Calculated properties

LiSr2CuAs2 (No. 187); PET-MAD-S 1.6 (machine-learned potential); shear modulus (Hill average) 40.08 GPa; Young's modulus (Hill average) 95.01 GPa; elastic constant C11 117.2 GPa; elastic constant C12 22.26 GPa; elastic constant C13 24.47 GPa; elastic constant C33 81.36 GPa
TaZrC2 (No. 160), on the lattice of TaNbC2; PBEsol; resistivity times mean free path, ρλ (in the basal plane) 10.10 10⁻¹⁶ Ω m²; resistivity times mean free path, ρλ (along c) 20.72 10⁻¹⁶ Ω m²
ordered GaTe0.5Se0.5 (No. 166), +1.5% shear strain between [11-20] and [1-100]; HSE06; density of states within about 0.2 eV of the Fermi level 0.390 states/eV per atom; mean Fermi velocity 9.905 10⁵ m/s; energy relative to the unstrained cell 0.399 meV/atom; shear stress 0.317 GPa
Sc2ZnGa (Fm-3m); MACE-MPA-0 (machine-learned potential) (remark: without LO-TO splitting); highest zone-center phonon 195 cm⁻¹